DFT results

With PET-OMAD-S (machine-learned potential), we obtain for Zn2Si2SbPAs2 (space group C2) a shear modulus (Hill average) of 40.30 GPa, a Young's modulus (Hill average) of 101.4 GPa, a Poisson's ratio (Hill average) of 0.258, a longitudinal speed of sound in a polycrystal of 5.163 km/s, a transverse speed of sound in a polycrystal of 2.948 km/s and an elastic Debye temperature of 348.5 K.
Calculations on Ag5Al2 (space group I4/mmm, No. 139) with PET-OMat-S (machine-learned potential) yield a shear modulus (Hill average) of 19.14 GPa, a Young's modulus (Hill average) of 53.65 GPa, an elastic constant C11 of 95.48 GPa, an elastic constant C12 of 86.76 GPa, an elastic constant C13 of 89.05 GPa and an elastic constant C33 of 93.79 GPa.
Calculations on DyMoO4 (space group I41/amd, No. 141) with MACE-MPA-0 (machine-learned potential) yield a shear modulus (Hill average) of 23.06 GPa, a Young's modulus (Hill average) of 64.95 GPa, an elastic constant C11 of 128.6 GPa, an elastic constant C12 of 112.5 GPa, an elastic constant C13 of 85.41 GPa and an elastic constant C33 of 266.1 GPa.
Calculations on Co2Pt3Ni3 (space group Cm, No. 8) with PET-OMat-S (machine-learned potential) yield a shear modulus (Hill average) of 88.20 GPa, a Young's modulus (Hill average) of 232.4 GPa, a Poisson's ratio (Hill average) of 0.318, a longitudinal speed of sound in a polycrystal of 4.833 km/s, a transverse speed of sound in a polycrystal of 2.499 km/s and an elastic Debye temperature of 354.9 K.
Calculations on MgTiIrGa (space group F-43m, No. 216) with PET-OMAD-S (machine-learned potential) yield a shear modulus (Hill average) of 44.59 GPa, a Young's modulus (Hill average) of 121.7 GPa, an elastic constant C11 of 167.6 GPa, an elastic constant C12 of 141.7 GPa, an elastic constant C44 of 95.22 GPa and a Poisson's ratio (Hill average) of 0.365.
Calculations on Ti2CrIr2NiIn2 (space group P-4m2, No. 115) with PET-OMat-S (machine-learned potential) yield a shear modulus (Hill average) of 36.80 GPa, a Young's modulus (Hill average) of 100.7 GPa, an elastic constant C11 of 212.9 GPa, an elastic constant C12 of 45.73 GPa, an elastic constant C13 of 120.5 GPa and an elastic constant C33 of 148.0 GPa.
Calculations on Co2RhAl4 (space group R-3m, No. 166) with PET-OMat-S (machine-learned potential) yield a shear modulus (Hill average) of 78.83 GPa, a Young's modulus (Hill average) of 199.8 GPa, an elastic constant C11 of 261.7 GPa, an elastic constant C12 of 94.68 GPa, an elastic constant C13 of 83.27 GPa and an elastic constant C33 of 242.2 GPa.
With DFT-r2SCAN, we obtain for chalcopyrite CuAlSe2 (space group I-42d) a shear modulus (Hill average) of 31.49 GPa, a Young's modulus (Hill average) of 82.41 GPa, an elastic constant C11 of 97.11 GPa, an elastic constant C12 of 56.67 GPa and an elastic constant C13 of 59.46 GPa.